monoclinic ZrO2 (space group P21/c), Ca on Zr's site next to Cl on O's site; DFT-HSE06 (remark: the host may rearrange around Ca_Zr–Cl_O(+1); the host may rearrange around Ca_Zr(0)); E_b (> 0 is attractive) for Ca_Zr^× + Cl_O^• → (Ca_Zr-Cl_O)^•: 0.87 eV
baddeleyite-type HfO2, defect pair of a C dopant on an O site and a C dopant on an O site; DFT-HSE06 (remark: C_O–C_O(+8) may not be converged; the host may rearrange around C_O–C_O(+8); the host may rearrange around C_O(+6); C_O(+6) may not be converged; a level of C_O–C_O may be missing); E_b (> 0 is attractive) for Fermi level at the host's own trapped hole's level: -10.15 eV
tetragonal rutile SnO2, defect pair of an Al dopant on a Sn site and a N dopant on an O site; DFT-HSE06 (remark: Al_Sn–N_O(+3) has rearranged away from the named sites); E_b (> 0 is attractive) for Fermi energy at mid-gap: 1.43 eV
beta-Ga2O3, defect pair of a Ca dopant on a Ga site and a Li dopant on a Ga site; DFT-HSE06; E_b (> 0 is attractive) for Fermi energy at mid-gap: -0.27 eV; E_b (> 0 is attractive) for Fermi energy at the conduction band edge: -0.88 eV; E_b (> 0 is attractive) for neutral pair from neutral constituents: 1.84 eV
quartz (SiO2) (space group P3221), defect pair of a Mg dopant on a Si site and F at an interstitial site; DFT-HSE06 (remark: Mg_Si–F_i can rearrange into a lower defect; F_i can rearrange into a lower defect); E_b (> 0 is attractive) for Mg_Si′ + F_i′ → (Mg_Si-F_i)′′: 0.37 eV
4H-SiC, defect pair of a C-on-Si antisite and an O dopant on a C site; DFT-HSE06; E_b (> 0 is attractive) for Fermi energy at the valence band edge: 1.47 eV; E_b (> 0 is attractive) for Fermi energy at mid-gap: 1.74 eV; E_b (> 0 is attractive) for Fermi energy at the conduction band edge: 2.10 eV; E_b (> 0 is attractive) for neutral pair from neutral constituents: 2.10 eV
diamond cubic Si, defect pair of a substitutional Ga atom and a vacancy; DFT-HSE06 (remark: the host may rearrange around v_Si(-2)); E_b (> 0 is attractive) for Fermi energy at the conduction band edge: 0.37 eV
alpha-Al2O3 (space group R-3c), defect pair of a Mg dopant on an Al site and a vacant Al site; DFT-HSE06 (remark: Mg_Al–v_Al(0) can rearrange into a lower defect; Mg_Al–v_Al can rearrange into a lower defect; the host may rearrange around v_Al(+1); v_Al can rearrange into a lower defect); E_b (> 0 is attractive) for Mg_Al′ + Vac_Al^• → (Mg_Al-Vac_Al)^×: 0.65 eV
ZrHfO4 (space group Pc), defect pair of an Y dopant on a Hf site and an Y dopant on a Zr site, ordered mixed crystal; DFT-HSE06; E_b (> 0 is attractive) for Fermi energy at mid-gap: -0.12 eV; E_b (> 0 is attractive) for Fermi energy at the conduction band edge: -0.12 eV; E_b (> 0 is attractive) for neutral pair from neutral constituents: 0.53 eV
wurtzite AlN (space group P63mc), defect pair of a vacant N site and H at an interstitial site; PBE0 (remark: the atom fills the vacancy); E_b (> 0 is attractive) for Vac_N^• + H_i^• → (Vac_N-H_i)^••: 1.35 eV
α-GaN, defect pair of an Al dopant on a Ga site and a B dopant on a Ga site; DFT-HSE06; E_b (> 0 is attractive) for Al_Ga^× + B_Ga^• → (Al_Ga-B_Ga)^•: 0.02 eV; E_b (> 0 is attractive) for Al_Ga^× + B_Ga^× → (Al_Ga-B_Ga)^×: -0.05 eV